Calculated properties

According to r2SCAN+rVV10, the etch step (*O)HfF3 + HCl(g) → *OH + HfClF3(g) (HCl breaking the last Hf-O back bond; once the site has reacted with 2 HF; Hf in place of the reacting Si atom; the site also has a dative bond to *OH) on low-cristobalite SiO$_{2}$(101) carrying 4.9 single silanol (≡Si–OH) sites per nm² (lateral cell size: 1.63 nm²) (remark: the reference surface relaxed to a lower form; the saddle covers only a later part of the step) has a ΔE$_{ZPE}$, adsorbed reactant to TS of -0.04 eV and a ZPE correction to the transition-state energy relative to the separated reactants of 0.04 eV. According to HSE06 on r2SCAN geometries, an O atom (bonded to 1 In, 1 Ga and 2 Zn at 1.99 to 2.23 Å) in amorphous InGaZnO4 (defect-free, quenched sample 7) (remark: such values missed their lab check; a learned potential made the glass) has a C_Q (e²qQ/h) of ¹⁷O of 1.71 MHz.